Simulation summary

According to r2SCAN, Rb3BO3 in Cmcm has a total magnetic moment per atom of 0.00 μB/atom. According to r2SCAN, the (013) surface of Nd2Ni2Sn in Immm (spin-unpolarized) has a work function of 3.37 eV.